When Co2Hf3Ge4 (C2/m) is calculated with DFT (LDA), the N(E) within ~0.2 eV of E_F is 0.597 states/eV per atom.